At the DFT (PBEsol) level, MgZnO2 (P4mm) (-1.5% uniaxial strain along [001]) (remark: without LO-TO splitting) shows a highest-frequency Γ mode without LO–TO splitting of 636 cm^-1. According to DFT (PBE), tetragonal RuPdGe (P4/nmm, no. 129) (-1.5% biaxial strain in the (001) plane) has a relative change in the (001) interplanar spacing of 2.271 %. According to PET-OMat-S (machine-learned potential), orthorhombic TiMoRuCo (Pmmm, no. 47) has a V/N of 14 A^3/atom. At the PET-MAD-S 1.6 (machine-learned potential) level, trigonal ScBAlN3 (P3m1, no. 156) shows a softest optical mode frequency at q = 0 (negative if unstable) of -556.0 cm^-1. At the DFT (r2SCAN) level, trigonal RuCu9Al2 (P-3m1, no. 164) (at 2.5 GPa) shows a V/N of 12 A^3/atom. According to GW (G0W0 from PBEsol), ScGaAl2N4 (P3m1) (-0.75% biaxial strain in the (0001) plane) has a calculated direct band gap of 4.448 eV. At the DFT (PBEsol) level, trigonal CdSnSb2 (P3m1, no. 156) (+1% uniaxial strain along [0001]) shows an a-axis length of 4.586 Å, a unit-cell parameter c of 7.544 Å, a density of 5.737 g cm⁻³, a nearest-neighbor distance averaged over all atoms of 2.786 Å, a d_min(Cd–first shell) of 2.725 Å and a maximum distance from Cd to its first-shell neighbors of 2.899 Å. At the DFT (r2SCAN) level, cubic KTaO3 (Pm-3m, no. 221) (+2.4% biaxial strain in the (111) plane, other dimensions held) (remark: doubtful: the result may have an error that comes from the set-up or the analysis) shows an average electron effective mass of 0.44 m_e. In experiments on unstrained KTaO3 (perovskite, Pm-3m), the electron mass is 0.69 m_e.